Simulation summary

According to r2SCAN, O6 Ra3 Sc2 (space group No. 139) has a volume of 17.8 Å³/atom.
According to r2SCAN, Ni2 Zn3 Zr1 (space group No. 44) has a formation energy of -0.33 eV/atom.
According to r2SCAN+rVV10, ZrP2 (space group Pnma) has a shear modulus of 86 GPa and a Young's modulus of 213 GPa.
At the HSE06 level, ThTaN3 (space group Pnma) shows a calculated least direct gap of 1.36 eV, a calculated band gap with spin-orbit coupling of 1.36 eV, a density of 11.25 g/cm³ and an energy above competing phases of 276 meV/atom.
According to PBE0, Al6 Lu17 Mo1 O36 (space group No. 1) has a formation energy of -3.45 eV/atom.
According to evGW0 from r2SCAN, zinc orthosilicate (space group No. 122) has a least direct gap by evGW0 of 6.18 eV. In experiments on Zn2SiO4 (willemite, R-3), the band gap is 5.4 eV.
According to r2SCAN, the Lu1 O4 Y1 (010) surface (space group No. 8) has a surface energy of 1.53 J/m2.
According to r2SCAN, the orthorhombic MnNiSi (013) surface has a work function of 4.60 eV.
According to the study of a defect (r2SCAN, against HSE06's band edges), Ru on the Ge site in cubic perovskite strontium metagermanate has a defect's formation energy in mid-gap, under the growth that favours it of -0.71 eV.
At the r2SCAN+rVV10 level, Ba2 Ge4 Ni5 (space group No. 12) shows an elongation of the equilibrium shape of 1.06, a flatness of the equilibrium shape of 1.61, a share of the equilibrium shape on its main form of face of 40 %, a mean surface energy of the equilibrium shape of 1.01 J/m², a formation energy of a 5 nm particle of -0.320 eV per atom and a sphericity of the equilibrium shape of 0.88.
According to r2SCAN, the Cu2 S2 Sn1 Te1 (100) surface (space group No. 36) has a surface energy of 0.31 J/m2.
At the r2SCAN level, Zr3Te2S4 (space group P-3m1) shows a shear modulus of 17 GPa and a Young's modulus of 41 GPa.
According to r2SCAN, the neutral O vacancy in Ni5 O6 (space group No. 12) has a change of the net moment by a vacancy of 0.00 μB.
According to r2SCAN+D4, As2 Se1 (space group No. 164) has a net magnetic moment of 0.00 μB/atom.
At the the study of a defect in DD-RSH-CAM (with r2SCAN's lattice and size correction) level, an interstitial Tl atom in indium(II) sulfide (space group No. 139) shows a defect's deepest level by DD-RSH-CAM, from the nearer band edge of 0.26 eV.
At the r2SCAN+rVV10 level, In4 P1 Sb3 (space group No. 25) shows a formation energy of -0.21 eV/atom.